According to ωB97X-D3(BJ), the gas-phase protolysis TaH3Cp2 + CH3SH → TaH2(CH3S)Cp2 + H2 has a length of the newly formed Ta–S bond in the first product of 2.48 Å, a first-product Mayer bond order for the newly created Ta–S bond of 1.06, a Hirshfeld charge of Ta in the first product of 0.33 e, a r(H-H) for the newly formed bond in product 2 of 0.76 Å and a MBO(H–H) for the new bond in product 2 of 1.00.